Simulation summary

Crystal, Space group, Case, Method, Remark, Result
amorphous indium zinc oxide with an atomic In:Zn ratio of 1:2, -, "O atom (bonded to 4 In; 2.49 Å from the defect) at an O vacancy holding one H (charge +1; as H on metal; the missing O was bonded to 2 In and 2 Zn; nearest metals Zn at 1.9 Å, In at 2.1 Å, In at 2.2 Å, Zn at 2.7 Å and Zn at 3.4 Å)", DFT-r2SCAN, such values missed their lab check; a learned potential made the glass; includes a lasting rearrangement of the glass, electric quadrupole coupling constant C_Q of the O-17 nucleus 2.90 MHz; EFG asymmetry parameter η 0.26
amorphous In-Ga oxide (In:Ga = 2:1), -, "O atom (bonded to 2 In and 2 Ga; 3.91 Å from the defect) at an O vacancy (charge +2; the missing O was bonded to 4 In; nearest metals In at 2.3 Å, In at 2.3 Å, In at 2.5 Å, In at 2.7 Å and Ga at 3.8 Å)", DFT-r2SCAN, such values missed their lab check; a learned potential made the glass, electric quadrupole coupling constant C_Q of the O-17 nucleus -3.40 MHz; EFG asymmetry parameter η 0.86
gaseous Mo(O2CH)2, -, name: bis(formato)molybdenum, binary-encounter-Bethe (BEB) theory on G0W0 levels//ωB97X-D3(BJ), not checked against measurements, total ionisation cross section σ_ion for 70 eV electrons 15.4 Å²; total ionisation cross section σ_ion for 100 eV electrons 15.6 Å²; total ionisation cross section σ_ion for 200 eV electrons 13.1 Å²; total ionisation cross section σ_ion for 500 eV electrons 8.12 Å²; total ionisation cross section σ_ion for 1000 eV electrons 5.03 Å²
gas-phase abstraction Sc(Me-amd)Cp2 + CH3 → Sc(CH3NC(CH3)NCH2)Cp2 + CH4, -, "Me-amd: N,N'-dimethylacetamidinate", ωB97X-D3(BJ), -, "ΔrS(298 K, 1 bar) -16.9 J/(mol K); reaction zero-point energy change ΔE_ZPE 4.9 kJ/mol"
fluorinated monoclinic HfO2(001) surface with 7.6 bridging F atoms per nm², -, "F atom (in C5HF6O2; bonded to C; F-C 1.32 Å; one of 2 alike) of reacted hexafluoroacetylacetone (enol) (split into C5HF6O2 (on Hf) and H (on O)), coverage 0.95 per nm²", r2SCAN on r2SCAN+rVV10 geometries, "one of several forms of this termination; the surface is metastable, as it has a lower form; other products may be lower", "ground-state q_Bader(F) -0.65 e; Q_Bader of F (final state, incl. core-hole charge) 0.08 e; increase in the adsorbate's Bader electron population with the core hole (an overestimate of the charge transfer) 0.09; difference between the highest and lowest initial-state F 1s shifts of like atoms 0.10 eV"
F adlayer on the Al-terminated Ni2Al3(10-11) surface, -, 1.21 nm² cell, rev-vdW-DF2, "not checked against measurements; the surface itself rearranges; at best metastable in rev-vdW-DF2; may be far too high, as forms that rebuild the surface were set aside", "average formation energy per adsorbate with respect to F2 gas, 16.5 adsorbates/nm² -4.48 eV"
amorphous gallium zinc oxide with an atomic Ga:Zn ratio of 5:1, -, "Ga atom (bonded to 5 O; 2.43 Å from the defect) at interstitial H (charge +1; as a hydroxyl; nearest metals Ga at 2.4 Å, Ga at 2.4 Å, Ga at 2.4 Å, Ga at 2.5 Å and Ga at 2.9 Å)", HSE06 on r2SCAN geometries, such values missed their lab check; a learned potential made the glass, ⁷¹Ga quadrupolar coupling constant C_Q 17.3 MHz
single platinum adatom on ruthenium (0001) subjected to 3% in-plane biaxial compression, -, -, r2SCAN+rVV10, this method missed its lab check on metal adatoms, ΔE_ads from the free atom (negative = exothermic) -5.444 eV
amorphous SrTiO3 network, -, "reaction Ti-O + NH3 → Ti-NH2 + H-O of one molecule with one Ti-O bond, at one 1.83 Å bond picked as typical, with the attacked Ti bonded to 5 O, and the leaving O to 2 Ti and 2 Sr at angles of 90°, 94° and 129° to the bond, at the transition state", r2SCAN+rVV10, a learned potential made the glass; other bonds change too; the attacked bond doesn't fully break, net Bader charge of the titanium atom under attack 2.24 e; Bader effective charge of the departing O atom -1.30 e; net Bader charge on the reacting molecule's N -1.43 e; Bader charge q(H) of the transferred atom 0.55 e
cubic Y2O3, Ia-3, "Ca on Y's site next to Ca on Y's site, charge -1, spin 1/2, on the Y site with 6 O at a mean 2.28 Å and the Y site with 6 O at a mean 2.28 Å, about C1 symmetry, nucleus: Y with 6 O at 2.23 to 2.32 Å, 2.32 Å from the atom with the most spin", r2SCAN on HSE06 geometries, this charge is never the stable one; the isotropic part lacks core polarization, ⁸⁹Y isotropic hyperfine coupling constant 7.04 MHz; axial component b of the ⁸⁹Y hyperfine tensor (where A∥ = a + 2b) -0.19 MHz
cubic GaAl3P4, "P-43m, cubic", "Rh atom occupying an Al lattice site (RhAl), an ordered alloy, with the pure elements as reservoirs", rev-vdW-DF2 with HSE06 band edges, not checked against measurements, "formation energy with the Fermi level at midgap 2.52 eV; energetically most favorable charge state, Fermi level halfway between VBM and CBM 0.00 e"
interstitial oxygen near the interface between amorphous HfO2 and the underlying amorphous Al2O3, -, "5.8 Å into the amorphous HfO2 from interface 1, bonded to 3 Hf + 1 O at charge +2, bonded to 4 Hf at charge -2", DFT-HSE06, one site in one model; includes a wider rearrangement of the stack; the defect moves or rebonds away from this site; not converged with the cell's size; its depth differs with its charge; this method missed its lab check, thermodynamic transition level ε(0/-2) relative to the valence band maximum of amorphous HfO2 1.36 eV; CTL (0/-2) depth below the a-HfO2 CBM 4.20 eV; thermodynamic transition level ε(0/-2) relative to the valence band maximum of amorphous Al2O3 1.53 eV; CTL (0/-2) depth below the a-Al2O3 CBM 3.90 eV
4H-SiC, "P63mc, hexagonal", "S–vacancy complex (SC–VSi), 4H polytype, charge +1, spin 3/2, on the hexagonal site of Si and the quasi-cubic site of C, about Cs symmetry", DD-PBE0 on HSE06 geometries, a state with opposed spins is lower; the ground state is unsure, total net spin on carbon atoms 2.70 electrons; total net spin on sulfur atoms 0.10 electrons; total net spin on silicon atoms 0.20 electrons
clean (-111) face of ZrO2 in the monoclinic phase, -, "F atom (bonded to B) of intact adsorbed BF3, coverage 0.75 per nm²", r2SCAN ΔSCF on r2SCAN+rVV10 geometries, not checked against measurements, "ΔBE(F 1s) vs. F bonded to B in BF3(g) -3.76 eV; F 1s CLS in the initial-state approximation, relative to F bonded to B in isolated BF3 molecules -2.18 eV; final-state component ΔE_final of the F 1s shift from F bonded to B in BF3 gas -1.58 eV"
wurtzite GaN, -, "Sn–vacancy complex (SnGa–VN), charge +1, spin 1/2, about C1 symmetry, nucleus: Ga with 3 N at 1.90 to 1.93 Å, 3.24 Å from the atom with the most spin", DFT-HSE06, -, ⁶⁹Ga quadrupole coupling constant 58.8 MHz; EFG asymmetry parameter η 0.23; Voronoi spin population of the atom 0.139 electrons; s contribution to the site's PAW-sphere spin magnetisation 0.021 electrons; net p-electron spin within the atom's projector augmented-wave sphere 0.043 electrons; integrated d spin density inside the atomic PAW sphere 0.006 electrons
elementary step CH2CHCH* → CH2CH* + CH* on TiN(100) with mixed N/Ti termination, -, -, RPBE//rev-vdW-DF2, not checked against measurements, reaction energy for separately adsorbed reactants and products 1.26 eV
bare Mo(110), -, "band of the symmetric C-H stretch of CH2 bonded to C and Zn (one mode per cell) at the reacting site after the step ZnEt2 → ZnEt* + Et*, 1.1 nm² cell", r2SCAN+rVV10, such values missed their lab check in r2SCAN+rVV10; the product may have lower forms, harmonic frequency 2996 1/cm; anharmonic wavenumber estimated from a Morse potential 2863 1/cm; harmonic wavenumber with deuterium substituted for hydrogen 2176 1/cm
clean p(2×2)-reconstructed Si0.5Ge0.5(100) surface with asymmetric dimers, -, "N atom (in H6NSi2; bonded to 2 Si, and to Si of the surface) of reacted trisilylamine (split into SiH3 (on Ge) and H6NSi2 (on Si)), coverage 0.82 per nm²", HSE06 ΔSCF on r2SCAN+rVV10 geometries, not checked against measurements; one random arrangement of the alloy; other products may be lower, XPS chemical shift of N 1s vs. N bonded to 3 Si in SiH3(NSi2H6)(g) -1.54 eV
interstitial Mg in amorphous TaC, -, "relaxed from the largest voids, mean over sites", PBEsol on r2SCAN geometries, "the same calculation in r2SCAN missed its lab check; a learned potential made the glass; an estimate, as the glass settled further at some sites; the glass settled further at some sites; other atoms move most in some hops; single hops understate the barrier to diffusion", solution energy at the transition state of the lowest-barrier hop (bulk Mg reference) 1.14 eV
"Ir(111), with a quarter layer of O in fcc hollows (2×2)", -, "surface O atom (bonded to 3 Ir, and to Ga of the adsorbate; 0.1 Å above the adsorbate-free surface's top heavy atom) beside intact adsorbed GaCl3, coverage 0.98 per nm²", r2SCAN ΔSCF on r2SCAN+rVV10 geometries, "its lab check passed, but had no case like this; at best metastable, as a reacted form is lower", "O 1s binding energy (referenced to the Fermi level, calibrated to one measured line) 530.57 eV"
amorphous indium gallium oxide with an atomic In:Ga ratio of 3:1, -, "O atom (bonded to 1 In and 2 Ga; 3.14 Å from the defect) at an O vacancy (charge +2; the missing O was bonded to 2 In and 1 Ga; nearest metals Ga at 2.0 Å, In at 2.5 Å, In at 3.0 Å, In at 3.2 Å and Ga at 3.4 Å)", DFT-r2SCAN, "not checked against measurements; a learned potential made the glass; includes a lasting rearrangement of the glass; without the cell's charged background, about 0.2 eV higher per unit of positive charge; with the core hole its sign may differ", initial-state contribution to the O 1s binding energy shift from the average over O atoms in the defect-free film -0.15 eV; defect-induced initial-state shift in the O 1s binding energy of the same atom 0.00 eV
SH-treated Ga dangling bond (N3 back-bonded) near the Si3N4/GaN interface on the polar faces, -, "0.6 Å into the GaN from interface 1, the Ga face, (0001), of GaN against Si3N4", TASK, one site in one model; a metastable level in HSE06; the glass itself may hold the carrier; a lower structure may be missing; a nearby site is lower; a lower state of another sort isn't counted; the same calculation in HSE06 missed its lab check, (+1/0) charge transition level above the VBM of GaN 0.39 eV
cubic Sc2O3, "Ia-3, cubic", "Al atom occupying a Sc lattice site (AlSc), on the Sc site with 6 O neighbours at a mean 2.12 Å, net spin 0 μB at charge 0 and 1 μB at charge -1", HISS + one-dimensional multiphonon theory with HSE06 coupling, "from an extrapolated curve; such values missed their lab check badly, and real capture can be far faster", "σn (direct multiphonon, 300 K, q = 0) 5.3e-19 cm²"
"one silicon atom on free-standing monolayer hexagonal BN with a 21.8° tilt boundary made of pentagons and heptagons, with B–B bonds", -, "the relaxed defect's two sides differ, and one is called the upper", r2SCAN+rVV10, bonds of the sheet break open; the atom probably desorbs more easily than it passes, zero-point correction to the barrier to pass through the sheet from where it lands (from above) 0.02 eV